Computed values

compound & space group & case & method & remark & result \\
\hline
In-Ga-Zn oxide (amorphous, 5:1:3 metal atomic ratio) & - & 12 O atoms (those within 4 Å of the defect) at an O vacancy holding one H (charge -1; as H on metal; the missing O was bonded to 3 In and 1 Zn; nearest metals In at 1.9 Å, Zn at 2.3 Å, In at 2.3 Å, In at 2.5 Å and In at 3.7 Å) & r2SCAN & not checked against measurements; a learned potential made the glass; it may ionize in a larger cell; metals trap two of the electrons, and in HSE06 such forms are almost never as stable as charge +1; without the cell's charged background, about 0.2 eV higher per unit of positive charge & mean initial-state ΔE$_B$(O 1s) relative to the same atoms with no defect -0.08 eV \\
Pca2_1 ZrO$_2$ (001) slab in vacuum (6 cation layers) & - & clean slab at -1.5% equibiaxial strain, polar axis along [001], surfaces named for the initial (as-cut) polarization direction & one-shot HSE06 on r2SCAN+rVV10 orbitals and geometries & not checked against measurements; the film left that phase as it relaxed, and what it became depends on the search & slab excess energy over the equally strained bulk, divided by the combined area of both faces 1.408 J/m^2; excess energy over the strain-free bulk monoclinic polymorph (P21/c) 460.0 meV per cation \\
the gas-phase ligand exchange WOCl4 + Si2H6 → WH(O)Cl3 + SiH3SiH2Cl & - & - & r2SCAN-D4//ωB97X-D3(BJ) & not checked against measurements; part of the path wasn't followed, so the barrier may be higher & enthalpy of activation at 298 K (singlet pathway, from separated reactants) 80.1 kJ/mol \\
gas-phase ion-pair formation e⁻ + RuCpEt → RuCp⁺ + C2H5⁻ + e⁻ & - & - & r2SCAN-D4//ωB97X-D3(BJ) & not checked against measurements & thermochemical threshold E$_{th}$(0 K) 9.25 eV \\
zinc blende AlAs & No. 216 & As vacancy, energetically preferred configuration in each charge state & DD-r2SCAN & not checked against measurements & trap level E$_t$ − E$_v$ (3+/+) 0.37 eV; ∂(ε(+3/+1) − E$_{VBM}$)/∂P -92 meV/GPa; d[E$_C$ − ε(+3/+1)]/dP 74 meV/GPa \\
2×1-reconstructed Si(001), otherwise H-terminated & - & reaction GeH3* + H* → GeH2* + H2(g) (elimination from an adsorbed fragment; the group's H leaves with the other site's H, and its Ge atom bonds to that site) at the two atoms of one dimer (Si-GeH3 and Si-H), 2.36 nm² surface cell & r2SCAN+rVV10 & not checked against measurements; a lower path may exist; the saddle may be that of another motion & E$_a$ 2.81 eV; E$_a$,rev (from adsorbed products) 1.59 eV \\
single gas-phase pair of neutral Na and S atoms & - & zero of energy at infinitely separated atoms, lowest electronic state obtained & scalar-relativistic r2SCAN & not checked against measurements & interaction energy at a separation of 0.4 Å 849.9 eV; interaction energy at a separation of 0.45 Å 651.8 eV; interaction energy at a separation of 0.5 Å 502.6 eV; interaction energy at a separation of 0.6 Å 283.5 eV; interaction energy at a separation of 0.7 Å 163.9 eV; interaction energy at a separation of 0.8 Å 99.16 eV \\
amorphous In-Ga-O with In:Ga = 3:1 & - & In atom (bonded to 5 O; 3.66 Å from the defect) at an O vacancy holding one H (charge +1; as H on metal; the missing O was bonded to 1 In and 2 Ga; nearest metals Ga at 2.1 Å, In at 2.3 Å, Ga at 2.7 Å, Ga at 3.3 Å and In at 3.5 Å) & HSE06 on r2SCAN geometries & such values missed their lab check, which had only other elements; a learned potential made the glass & ¹¹⁵In nuclear quadrupole coupling constant (C_Q) 332 MHz \\
α-cristobalite SiO2(101) with 2.4 OSiMe3 and 2.4 OH per nm² & - & recoil ejection of H from the surface, outermost H atom with 1 H-C bond to the surface, recoil along the outward surface normal, 1.63 nm² cell, 0 K & r2SCAN molecular dynamics & not checked against measurements; from the kinematics of one elastic head-on hit from behind, so not a sputtering threshold & min. He ion impact energy for threshold recoil 7.60 eV; min. Ne ion impact energy for threshold recoil 27.0 eV; min. Ar ion impact energy for threshold recoil 50.9 eV; min. Kr ion impact energy for threshold recoil 104 eV; min. Xe ion impact energy for threshold recoil 162 eV; threshold electron energy for knock-on ejection 2.24 keV \\
the reaction CH3C(CH)CH3* → CH3C(C)CH3* + H* on Mo/N-terminated β-Mo2N(001) & - & - & rev-vdW-DF2 & not checked against measurements & energy of reaction with all species adsorbed separately -0.48 eV \\
I_S point defect in suspended monolayer 2H-WS$_2$ & - & - & HSE06 & a lower bound, as the guest's own compounds aren't counted; not checked against measurements & W-rich formation energy for charge state q = 0, with iodine supplied from solid I 1.52 eV; S-rich formation energy for charge state q = 0, with iodine supplied from solid I 2.89 eV \\
a single Ru adatom on Rh(111) under 1.5% of biaxial compression & - & - & transition-state theory on r2SCAN+rVV10 with PBEsol's prefactor & not checked against measurements; the slab's magnetism may be an artefact & site-to-site jump frequency per path along the easiest direction at 25 °C 1.2e+10 s⁻¹; site-to-site jump frequency per path along the easiest direction at 100 °C 3.4e+10 s⁻¹; site-to-site jump frequency per path along the easiest direction at 250 °C 1.1e+11 s⁻¹ \\
Ta & No. 229 & pure shear stress on the (123) plane in the [11$\bar{1}$] direction & r2SCAN & - & ΔV/V$_0$ at shear strain γ = 24.5% 1.8 %; ΔV/V$_0$ at shear strain γ = 24.9% 1.9 %; ΔV/V$_0$ at shear strain γ = 25.4% 1.9 %; ΔV/V$_0$ at shear strain γ = 26.2% 2.0 % \\
one Ir atom on free-standing monolayer 1H-WSe2 with one W vacancy & - & at its deepest site & r2SCAN+rVV10 & - & h above the central plane of the sheet 0.00 Å; electrons lost by Ir according to Bader charge analysis 0.08 e; Hirshfeld magnetic moment of Ir 0.18 μB; spin moment of the whole cell (N↑ − N↓) 1 μB; shortest Ir-Se distance 2.45 Å; shortest Ir-W distance 3.06 Å \\
underdense amorphous InGaZnO$_4$ of density 4.75 g/cm³ & - & Zn atom (bonded to 4 O at 1.91 to 2.05 Å), quenched sample no. 2, free of defects & HSE06 on r2SCAN geometries & such values missed their lab check; a learned potential made the glass & zinc-67 quadrupolar coupling C_Q -19.3 MHz \\
wurtzite AlN with 8.33% In on the cation sublattice, the In atoms filling neighboring basal planes in turn & - & relaxed lattice, Al$_{44}$In$_4$N$_{48}$ simulation cell & r2SCAN+rVV10 & - & mean Born effective charge of Al, ⊥ c 2.54 e; average Born effective charge of Al, ∥ c 2.71 e; mean Born effective charge of In, ⊥ c 2.62 e; average Born effective charge of In, ∥ c 2.66 e; mean Born effective charge of N, ⊥ c -2.55 e; average Born effective charge of N, ∥ c -2.70 e \\
gas-phase dissociative ionization e⁻ + GeHMe → GeMe + H⁺ + 2 e⁻ & - & - & CCSD(T)//ωB97X-D3(BJ) & not checked against measurements & thermochemical threshold E$_{th}$(0 K) 16.52 eV \\
amorphous HfO2 with 6.7 OH per nm² & - & Cl atom (bonded to Ta, and to Hf of the surface) of intact adsorbed TaCl5, coverage 0.84 per nm² & r2SCAN ΔSCF on r2SCAN+rVV10 geometries & not checked against measurements; one small patch, and a learned potential made the glass; a bond of the surface opens & Cl 2p3/2 core-level shift relative to Cl bonded to Ta in gas-phase TaCl$_5$ (heavy-atom neighbor at 2.27 Å) -2.93 eV; initial-state part of the Cl 2p3/2 shift (relative to Cl bonded to Ta in gaseous TaCl5, 2.27 Å from its heavy neighbour) -2.02 eV; final-state (screening) part of the Cl 2p3/2 shift (relative to Cl bonded to Ta in gaseous TaCl5, 2.27 Å from its heavy neighbour) -0.91 eV \\
ordered Ge$_{0.25}$Si$_{0.75}$ & No. 115 & Ge-site In, ordered alloy & DD-RSH-CAM & - & shortest In–Si bond length, q = 0 2.52 Å; off-centre displacement of the In atom at charge 0 0.03 Å; shortest In–Si bond length, q = -1 2.52 Å; off-centre displacement of the In atom at charge -1 0.01 Å \\
gaseous Sn(OEt) & - & name: ethoxotin & B2GP-PLYP-D3(BJ)//ωB97X-D3(BJ) & not checked against measurements & vertical IP 6.61 eV; AIE 6.28 eV; VEA 0.73 eV; adiabatic electron affinity E$_{ea}$ 0.89 eV; VDE (anion) 0.98 eV \\
La$_2$AuP$_2$O & No. 12 & crystal structure from r²SCAN, cell edges b, c, a in order of increasing length & r2SCAN + Boltzmann transport with a constant mean free path & this method missed its lab check; its Fermi surface is small, so slight doping could change this greatly; it has a gap, or nearly one, in some functional, so may be no metal; a component's sign depends on the scattering that is assumed; the bands' parts of the mean Hall coefficient nearly cancel, so unequal scattering could change even its sign; so anisotropic that a polycrystal's value can lie far from the mean & orientation-averaged normal Hall coefficient at 295 K (low field, negative for n-type conduction) -302 ×10⁻¹⁰ m³/C \\
In-Ga-Zn oxide (amorphous, 1:1:2 metal atomic ratio) & - & O atom (bonded to 2 In, 1 Ga and 1 Zn at 1.90 to 2.25 Å), quenched sample no. 1, free of defects & r2SCAN with semicore states & such values missed their lab check; a learned potential made the glass & ¹⁷O QCC (C_Q) 4.06 MHz \\
dissociation of adsorbed CH$_3$CHO into adsorbed CH$_2$CHO and H on Ru(0001) & - & - & harmonic transition-state theory on optB88-vdW//rev-vdW-DF2 & the same calculation in rev-vdW-DF2 missed its lab check on barriers & log₁₀ of the forward rate constant k$_f$ (s⁻¹) at 200 °C 10.3; log₁₀ of the forward rate constant k$_f$ (s⁻¹) at 300 °C 10.8; log₁₀ of the forward rate constant k$_f$ (s⁻¹) at 400 °C 11.1; log10 of the site-normalized backward rate constant in s⁻¹ at unit coverages, 300 °C 6.9; log10 of the reactive sticking coefficient at 300 °C 0.0 \\
4H-SiC & No. 186 & Si vacancy, 4H polytype, charge -1, spin 3/2, on the hexagonal site of Si, about C3v symmetry, nucleus: Si with 4 C at 1.89 Å, 4.66 Å from the atom with the most spin, mean of 3 alike & r2SCAN on HSE06 geometries & the isotropic part lacks core polarization & Si-29 contact hyperfine constant -1.57 MHz; anisotropic HF interaction constant b for ²⁹Si (defined by A∥ = a + 2b) -0.30 MHz \\
SiHCl* → SiH* + Cl* on Si-terminated TiSi(210) (b < c < a) & - & - & RPBE//rev-vdW-DF2 & not checked against measurements & energy of reaction with all species adsorbed separately 0.02 eV \\
one additional C atom incorporated in an amorphous TaN matrix & - & in one cell, at the most stable site, with nearby atoms Ta 2.07, Ta 2.08, Ta 2.10, Ta 2.16, Ta 2.22 Å away, without zero-point energy & r2SCAN & not checked against measurements; a learned potential made the glass & solution energy at the most stable site (per atom, from diamond) -0.20 eV \\
NH$_2$/H-terminated AlN(10$\bar{1}$0) (one NH$_2$ on each surface Al, one H on each surface N) & - & gain peak (mostly the antisymmetric C-H stretch of CH3 bonded to N; the lower in wavenumber of 2 such) in the infrared difference spectrum (after less before, reacting groups only, field normal to the surface, 20 cm-1 line width) of the step N-H* + Hf(NMe2)4 → N-Hf(NMe2)3* + HNMe2, cell area 0.9 nm² & r2SCAN+rVV10 & noisy force constants; the product may have lower forms & harmonic normal-mode frequency 2917 cm⁻¹ \\
AlCl3 on Mo(111) & - & - & optB88-vdW//rev-vdW-DF2 & the same calculation in rev-vdW-DF2 missed its lab check on binding energies & harmonic-oscillator adsorption free energy at 10 Pa, 200 °C -2.54 eV; harmonic-oscillator adsorption free energy at 10 Pa, 300 °C -2.28 eV; harmonic-oscillator adsorption free energy at 10 Pa, 400 °C -2.03 eV \\
amorphous In-Ga-Zn oxide (In:Ga:Zn = 2:1:2) & - & In atom (bonded to 4 O and 1 H; to 5 O without the defect; 1.89 Å from the defect) at an O vacancy holding one H (charge -1; as H on metal; the missing O was bonded to 3 In and 1 Ga; nearest metals Ga at 1.6 Å, In at 2.2 Å, In at 2.4 Å, In at 2.5 Å and Ga at 3.4 Å) & HSE06 on r2SCAN geometries & such values missed their lab check, which had only other elements; a learned potential made the glass; the structure isn't a minimum in HSE06; it may ionize in a larger cell; metals trap two of the electrons, and in HSE06 such forms are almost never as stable as charge +1 & ¹¹⁵In nuclear quadrupole coupling constant (C_Q) 192 MHz \\
atomic C adsorbed on Si-terminated C49-TiSi2(021) (axes a < c < b) & - & - & optB88-vdW//rev-vdW-DF2 & the same calculation in rev-vdW-DF2 missed its lab check & formation energy referenced to gas-phase CH$_4$ and H$_2$ 1.21 eV \\
Ga$_2$O$_3$ with an amorphous structure & - & O atom (bonded to 4 Ga; 3.53 Å from the defect) at an O vacancy holding one H (charge -1; as H on metal; the missing O was bonded to 3 Ga; nearest metals Ga at 1.3 Å, Ga at 1.6 Å, Ga at 2.6 Å, Ga at 3.5 Å and Ga at 3.5 Å) & LAK on r2SCAN geometries & such values missed their lab check; a learned potential made the glass; metals trap two of the electrons, and in HSE06 such forms are almost never as stable as charge +1 & ¹⁷O QCC (C_Q) 2.83 MHz \\
In-Ga-Zn oxide (amorphous, 4:1:1 metal atomic ratio) & - & O atom (bonded to 2 In and 2 Ga at 1.91 to 2.40 Å), quenched sample no. 3, free of defects & r2SCAN with semicore states & such values missed their lab check; a learned potential made the glass & ¹⁷O QCC (C_Q) 2.57 MHz \\